According to r2SCAN+rVV10, PtBa2 in P-3m1, no. 164 has a sliding barrier ΔE_slide of 0.76 meV/Å^2 and an energy barrier for interlayer sliding at the more resistant gap if two exist of 0.76 meV/Å^2.
At the r2SCAN level, the (111) face of Zn3Ni2Si in Fd-3m, no. 227 (no spin) shows a surface energy of 1.64 J m-2.
According to r2SCAN, BeHgS2 in I-42d, no. 122 has a ρ of 5.92 g/cm^3, an E_hull (compound itself excluded from the hull) of 45 meV/atom and a cohesive energy of 3.23 eV per atom.
At the G0W0 with spin-orbit coupling level, AlFr6Sb3 in P21/m, no. 11 shows a computed energy band gap of 1.03 eV.
At the HSEsol level, Mg8PbAg16Ge7Se32 in P-4, no. 81 shows a computed E_gap with SO coupling of 1.22 eV, a ρ of 5.28 g/cm^3 and an E_hull (compound itself excluded from the hull) of 21 meV/atom.
According to r2SCAN, AgYS2 in Pnma, no. 62 has a cell volume per atom of 22.8 Å³ per atom.
At the r2SCAN+rVV10 level, K3TlTiO2F4 in Cm shows a formation energy per atom of -2.86 eV per atom.
At the r2SCAN+rVV10 level, BiK3O in Cm, no. 8 shows a compression modulus of 16 GPa.
At the r2SCAN level, the (001) face of Ru3CsO6 in P21/m, no. 11 shows an E_vac − E_F of 1.77 eV.
According to r2SCAN+rVV10, In2BaP2 in P63/mmc, no. 194 has a computed energy band gap of 0.54 eV.
At the r2SCAN+U level, BaV15F48 in P-1 shows a cell volume per atom of 12.9 Å³ per atom.
At the r2SCAN's bands and phonons, by Fröhlich's formula level, chalcopyrite copper aluminium disulphide shows a Fröhlich α (electron or hole, whichever is larger) with r2SCAN phonons of 0.7.
According to r2SCAN, the (001) face of Rh2AcSi2 in I4/mmm, no. 139 has an E_vac − E_F of 2.11 eV.
According to HSE06, TiMnCa2O6 in P21/c, no. 14 has a computed direct band gap of 2.49 eV.
According to r2SCAN, Re8B8H in P-6m2, no. 187 (no spin) has a ρ of 15.25 g/cm^3, a cohesive energy of 6.87 eV per atom and an electronic DOS g(E_F) of 0.229 per eV per atom.
At the r2SCAN level, Tm4RuPt11 in P4/m shows a compression modulus of 197 GPa.